First-principles data

Crystal & Functional & d(Ni–P) in the adsorbate [Å] & d(F–P) in the adsorbate [Å] \\
\hline
surface-bound Ni(PF$_3$)$_4$ on silicon-terminated NiSi$_2$(111) & rev-vdW-DF2 & 2.10 & 1.58 \\